DFT results

With LAK on r²SCAN geometries, we obtain for an H atom (neighbours Ga at 1.74 Å (which has 4 O), In at 2.25 Å (5 O), In at 2.36 Å (5 O); nearest O at 2.56 and 2.66 Å) at an O vacancy holding one H (charge +1; as H on metal; the missing O was bonded to 3 In and 1 Ga; nearest metals Ga at 1.8 Å, In at 2.2 Å, In at 2.3 Å, In at 2.3 Å and In at 3.4 Å) in amorphous multicomponent oxide with In, Ga and Zn cations in a mole ratio of 5:1:3 (remark: such values missed their lab check, which had only other elements; a learned potential made the glass) a ²H quadrupolar coupling constant (C_Q) of 0.045 MHz and an EFG asymmetry parameter η of 0.16. With PBEsol (partly with r²SCAN force constants) + T-matrix and Boltzmann transport, we obtain for sulfur on the nitrogen site (SN) in wurtzite gallium mononitride (charge state +1, free-carrier scattering neglected, directionally averaged) (remark: the same calculation in r2SCAN missed its lab check on dopants that give free carriers; the defect's scattering is probably a little low) a κL at 300 K with 1 × 10¹⁷ defects/cm³ of 224 W/m-K, a kL (300 K, defect conc. 1e18 cm⁻³) of 223 W/m-K, a kL (300 K, defect conc. 1e19 cm⁻³) of 209 W/m-K, a lattice thermal conductivity at 300 K for a defect concentration of 1 × 10²⁰ cm⁻³ of 150 W/m-K and a kL (300 K, defect conc. 1e21 cm⁻³) of 72.5 W/m-K. With r²SCAN on HSE06 geometries, we obtain for a vacancy of B next to a vacancy of N in BN in F-43m (charge -1, spin 1/2, about Cs symmetry, nucleus: B with 4 N at 1.48 to 1.60 Å, 3.04 Å from the atom with the most spin, mean of 2 alike) an e²qQ/h for ¹¹B of -1.18 MHz and a Voronoi spin population of the atom of -0.002 electrons. With detailed balance with unit sticking on rev-vdW-DF2, we obtain for surface-bound F atom on Si-terminated NiSi2(111) (remark: this method missed its lab check on binding energies) a log10(kd/s⁻¹) for desorption at 200 °C of -42.6, a log10(kd/s⁻¹) for desorption at 300 °C of -32.6 and a log10(kd/s⁻¹) for desorption at 400 °C of -25.6. With r²SCAN-D4//ωB97X-D3(BJ), we obtain for gaseous GeMe3Et (name: ethyltrimethylgermane) (remark: not checked against measurements) a VIE of 9.23 eV and a first adiabatic ionization energy of 8.25 eV. Calculations on the arsenic monovacancy (V_As) in zinc-blende gallium monoarsenide (+1 charge state, excluding phonon scattering by free carriers) with HSE06 (partly with r²SCAN force constants) + T-matrix and Boltzmann transport (remark: the same calculation in r2SCAN missed its lab check on dopants that give free carriers; the defect's scattering is probably a little low; a lower structure may have been missed; this charge state may not be the stable one) yield a κL at 300 K with 1 × 10¹⁷ defects/cm³ of 46.0 W/m-K, a kL (300 K, defect conc. 1e18 cm⁻³) of 44.2 W/m-K, a kL (300 K, defect conc. 1e19 cm⁻³) of 34.7 W/m-K, a lattice thermal conductivity at 300 K for a defect concentration of 1 × 10²⁰ cm⁻³ of 16.8 W/m-K and a kL (300 K, defect conc. 1e21 cm⁻³) of 5.80 W/m-K. With HSE06 hybrid DFT, we obtain for a near-interface Si dangling-bond defect in Al2O3/Si(001) (three Si neighbors) after substitution of N for the undercoordinated atom (0.9 Å beneath the top (001) surface of Si in contact with Al2O3, interface 1) (remark: one site in one model; one charge is only metastable; this method missed its lab check) a (0/-1) charge transition level above the Si VBM of 1.77 eV, a (0/-2) charge transition level above the Si VBM of 1.50 eV and a (-1/-2) charge transition level above the Si VBM of 1.23 eV. Calculations on an O atom (neighbours Ga at 1.90 Å (which has 5 O), In at 2.09 Å (5 O), In at 2.22 Å (6 O)) in amorphous multicomponent oxide with In, Ga and Zn cations in a mole ratio of 1:3:2 (defect-free quenched configuration #2, spectral broadening 1 eV, measured ZnO peak used as the energy calibration standard) with r²SCAN with half a core hole (remark: not checked against measurements; a learned potential made the glass) yield an O K-edge XANES peak height (absolute cross section, peak 1 of 3) of 1.11 Mb, a σ_peak (O K-edge, 2nd of 3 peaks) of 0.64 Mb and an O K-edge XANES intensity at the top of peak 3 of 3 (as a cross section) of 0.55 Mb. Calculations on the gas-phase ion-pair formation e⁻ + Sn(OtBu) → Sn⁻ + OtBu⁺ (rearranged) + e⁻ with ωB97M-V//ωB97X-D3(BJ) (remark: not checked against measurements) yield a thermochemical threshold at 0 K of 7.92 eV. With HSE06 on r²SCAN geometries, we obtain for an In atom (bonded to 6 O; 2.89 Å from the defect) at interstitial H (charge -1; as a hydroxyl; nearest metals Ga at 2.5 Å, In at 2.6 Å, In at 2.9 Å, Ga at 3.0 Å and In at 3.1 Å) in a-In-Ga-O (cation ratio In:Ga = 3:1) (remark: such values missed their lab check, which had only other elements; a learned potential made the glass; metals trap two of the electrons, and in HSE06 such forms are almost never as stable as charge +1; the sign means little, as η is near 1) a C_Q (e²qQ/h) of ¹¹⁵In of -161 MHz. With HISS, we obtain for Mn on Hf's site in HfZrO4 in Pc (net spin 4 μB at charge -1 and 5 μB at charge -2) (remark: the host also self-traps holes; such values missed their lab check) an emission FWHM at 0 K for hole capture in charge state -2 of 0.58 eV. Calculations on V_O in amorphous In-Ga-O (In:Ga = 2:1 at. ratio) (structure 7, 180 atoms per cell) with r²SCAN + transition-state theory (remark: a learned potential made the glass; not checked against measurements; corrected for the glass's own relaxation) yield an activation energy Ea for diffusion of the defect with charge +2 between 100 and 400 °C of 1.20 eV and a lg(D0 / cm² s⁻¹), charge state +2, Arrhenius fit over 100–400 °C of -1.3. Calculations on acid hydrolysis of the P–O bond in PO(OH)2-OPO(OH)2 (a cluster model of phosphosilicate glass) by H3O⁺ in aqueous solution (associative attack at 1 molar etchant, with 3 more water molecules included explicitly) with ωB97M-V/SMD//B3LYP-D4 (remark: this method missed its lab check; the change with temperature is unreliable; probably too high, as the hydronium must stay beside the bond) yield a Gibbs energy of activation at 80 °C taken as the largest increase from the reactants or any preceding minimum of 87.1 kJ mol⁻¹, a lg(k/s⁻¹) per bond from Eyring theory at 80 °C and c(etchant) = 1 mol/L of 0.0, a Gibbs energy of activation at 160 °C taken as the largest increase from the reactants or any preceding minimum of 103.6 kJ mol⁻¹ and a lg(k/s⁻¹) per bond from Eyring theory at 160 °C and c(etchant) = 1 mol/L of 0.5. With optB88-vdW//rev-vdW-DF2, we obtain for the reaction chd* → cyclo[CH2CHCHCHCHCH]* + H* on Si-terminated tetragonal WSi2(112) (chd: 1,3-cyclohexadiene) (remark: the same calculation in rev-vdW-DF2 missed its lab check) a reaction barrier measured from the adsorbed reactant of 1.38 eV and a transition-state energy relative to the gas-phase reactant of -0.75 eV. Calculations on the reaction Ru(dmbd)(CO)3 → C9H9O3Ru* + H* (dissociative adsorption; dmbd = 2,3-dimethylbutadiene) on bare Pt(111) (1.07 nm² cell) with transition-state theory on r²SCAN+rVV10 (remark: this method missed its lab check on barriers; a higher saddle may lie on the way; its electronic state is in doubt) yield a base-10 logarithm of the rate constant (s⁻¹) at 100 °C, with the adsorbed state as the initial state of -0.5, a base-10 logarithm of the rate constant (s⁻¹) at 200 °C, with the adsorbed state as the initial state of 2.4, a base-10 logarithm of the rate constant (s⁻¹) at 300 °C, with the adsorbed state as the initial state of 4.3 and a base-10 logarithm of the rate constant (s⁻¹) at 400 °C, with the adsorbed state as the initial state of 5.6. With r2SCAN meta-GGA, we obtain for Sn on Ta's site in amorphous Ru37Ta37N26 (mean over sites) (remark: a learned potential made the glass) a Sn Bader charge of 0.61 e, a Bader volume of Sn of 16.8 Å3, a Sn magnetic moment of 0.0 μ_B and a dNN of Sn of 2.34 angstrom. With PBEsol ΔSCF on r²SCAN+rVV10 geometries, we obtain for an F atom (bonded to Ti of the surface; one of 2 alike) of reacted F2 (split into 2 × F (on Ti)) on bare C54-TiSi2(001) (coverage 0.64 per nm²) (remark: its lab check passed, but had no case like this; the thin slab distorts; the surface is metastable, as it has a lower form; other products may be lower) a F 1s binding energy (referenced to the Fermi level, calibrated to one measured line) of 683.84 eV. With r²SCAN+rVV10, we obtain for cubic zinc-blende GaN with 25% of the cations substituted by Zn and 12.5% by Nb (stress-free, Ga30Zn12Nb6N48 SQS supercell, one configuration) (remark: not checked against measurements) a lattice parameter a of 4.558 angstrom. Calculations on interstitial Cr in alpha-quartz SiO2 in P3221 (in the growth that favours it most, with chemical potentials relative to the elements of 0 eV for Cr) with r²SCAN with HSE06 band edges (remark: a lower state may be missing; an unsure finite-size correction; not checked against measurements) yield a ΔEf(q = +3) with the Fermi energy at the VBM of -5.93 eV, a ΔEf(q = +2) with the Fermi energy at the VBM of -5.26 eV and a ΔEf(q = -3) with the Fermi energy at the VBM of 27.13 eV. With rev-vdW-DF2 on r²SCAN+rVV10 geometries, we obtain for one H2 molecule in amorphous silicon oxycarbide with 9% C and no H (modelled as Si42C10O64) (at one cell's bottleneck, in a ring of 9 Si and 9 O atoms, centred 2.41 Å from the nearest atom of the undisturbed glass, closest contact H to O 2.11 Å) (remark: not checked against measurements; the glass is a bond-switching model) an Ea for permeation (highest transition state on the easiest route through the glass vs. the free gas) of 0.15 eV and a diffusion barrier (highest point on the lowest-barrier path through the glass, relative to the lowest-energy site) of 0.29 eV. With r²SCAN+rVV10, we obtain for a lone Cu adatom on the Pt-alloyed Mo(110) surface, with Pt in 25% of top-layer sites (remark: the added element's arrangement is assumed) a distance to the closest Mo atom at the transition state for the easiest surface hop of 2.46 angstrom, a saddle-point height over the outermost atom of the clean surface, lowest-energy hopping path of 1.97 angstrom, an atoms-in-molecules (AIM) charge at the saddle point of the minimum-barrier hop of -0.19 e and an absolute Hirshfeld spin moment of the adatom at the saddle point of the easiest hop of 0.00 μ_B. Calculations on tungsten on the silicon site (WSi) in 4H-carborundum in P63mc, no. 186 (4H polytype, charge +1, spin 1/2, on the quasi-cubic site of Si, about Cs symmetry, nucleus: Si with 4 C at 1.88 to 1.89 Å, 3.18 Å from the atom with the most spin) with r²SCAN on HSE06 geometries (remark: the isotropic part lacks core polarization) yield a ²⁹Si isotropic hyperfine coupling constant of -66.0 MHz and an axial spin-dipolar term b of the ²⁹Si A-tensor (A∥ = a_iso + 2b) of -4.31 MHz. Calculations on Si-terminated IrSi(011) with one Si atom in the surface plane replaced by Pt (unit cell with b < a < c) with BEEF-vdW on rescaled rev-vdW-DF2 geometries (remark: the same calculation in rev-vdW-DF2 missed its lab check on pure metals) yield an E_sub (Pt replacing Si, solid Pt and Si as references) of 1.80 eV. Calculations on interstitial hydrogen in amorphous In2O3 with r2SCAN meta-GGA (remark: a learned potential made the glass; not checked against measurements; the RPA puts such levels lower in energy; some of its traps are shallow in r2SCAN, and may ionise in a larger cell) yield a standard deviation of the ε(+1/-1) transition level across defect sites of 0.27 eV and a site-to-site variation (standard deviation) of the +1/-1 level, after any energetically favourable hop at each charge of 0.26 eV. Calculations on La7Ni3 in P63mc (r2SCAN structure) with r²SCAN + Boltzmann transport with a constant mean free path (remark: this method missed its lab check; the bands' parts of the mean Hall coefficient nearly cancel, so unequal scattering could change even its sign) yield an apparent carrier conc. n_Hall at 295 K (from magnitude of avg. RH) of 2.00 ×10²² cm⁻³ and a Hall mobility at 295 K normalized to a 1 nm mean free path of 0.997 cm²/Vs. Calculations on the iodine interstitial (I(i)) in W (wolfram) in Im-3m, no. 229 (lowest-energy site, I coordinated by 9 W, host W pushed off lattice sites) with r2SCAN meta-GGA yield a d_min(I-W) of 2.33 angstrom and an off-centre distance of iodine from the closest ideal tungsten site (vacated) of 1.19 angstrom. With r2SCAN meta-GGA, we obtain for an O atom (bonded to 2 In, 1 Ga and 1 Zn; 3.24 Å from the defect) at an O vacancy holding one H (charge +1; as H on metal; the missing O was bonded to 3 In; nearest metals In at 1.9 Å, In at 2.2 Å, In at 2.3 Å, Ga at 2.9 Å and Ga at 3.5 Å) in a-InGaZnO4 obtained at a quenching rate of 3 K ps⁻¹ (remark: not checked against measurements; a learned potential made the glass; without the cell's charged background, about 0.2 eV higher per unit of positive charge; with the core hole its sign may differ) an initial-state ΔBE(O 1s) vs. the O mean in the defect-free film of 0.21 eV and a ΔEB(O 1s, initial state) with respect to the same site in the defect-free cell of 0.03 eV. With r2SCAN meta-GGA, we obtain for an N dangling bond bonded to two Si, close to the interface of Si3N4 on polar Al0.25Ga0.75N faces (5.5 Å into the amorphous Si3N4 from interface 1, the metal face, (0001), of Al0.25Ga0.75N against Si3N4, total charge 0, reaction: N• + H2 → N-H + H) (remark: one path at one site in one model; the released atom ends up bonded, not free; the start is hardly a minimum; not checked against measurements) an activation energy of the forward reaction of 0.03 eV and a total-energy change from initial to final state of -1.05 eV. Calculations on Zr_Ru at the ISF on the (111) plane in Ru (elemental ruthenium) in Fm-3m, no. 225 with PBEsol on rescaled r²SCAN geometries (VASP) (remark: not checked against measurements) yield an E_seg at the site nearest the fault plane, negative for binding of 0.455 eV and a ΔE_seg (most favorable site near the fault, negative = segregation favored) of -0.089 eV. Calculations on H-atom loss on electron ionization of gaseous HCOCl (products: ClCO⁺ + H + 2 e⁻) with r²SCAN-D4//ωB97X-D3(BJ) (remark: not checked against measurements) yield a thermochemical threshold at 0 K of 12.20 eV. With r2SCAN meta-GGA, we obtain for antipolar orthorhombic (Pbca) ZrO2 with Ti on 6.25% of the cation sites (clamped to the polar phase's (001) plane at +2% biaxial strain, in its own lowest orientation, one quasi-random Zr30Ti2O64 cell) (remark: not checked against measurements) a shortest lattice parameter of the pseudocubic cell of 4.939 angstrom, a middle pseudocubic lattice parameter of 5.154 angstrom and a maximum pseudocubic lattice parameter of 5.394 angstrom. With a collision-limit estimate on PBE0-D3(BJ), we obtain for the gas-phase reaction V(vinyl)4 → V(vinyl)3 + vinyl (remark: not checked against measurements) a log10 k∞ (s⁻¹), upper bound, 200 °C of -4.0, a log10 k∞ (s⁻¹), upper bound, 300 °C of 0.0 and a log10 k∞ (s⁻¹), upper bound, 400 °C of 2.8.